DFT results

When B2HfO6Sr [No. 148] (window: 850 1100) is calculated with r²SCAN, the position of the strongest Raman peak between 850 and 1100 cm⁻¹ is 1000 1/cm, the Raman scattering efficiency of the strongest peak in the 850–1100 cm⁻¹ range is 3.0 10⁻⁹ per cm and steradian, the total Raman scattering efficiency in the 850–1100 cm⁻¹ range (excluding LO modes) is 3.0 10⁻⁹ per cm and steradian, the integrated intensity of the strongest Raman peak between 850 and 1100 cm⁻¹ relative to the whole spectrum is 2 % and the maximum zone-center phonon frequency without the nonanalytic correction is 1254 1/cm.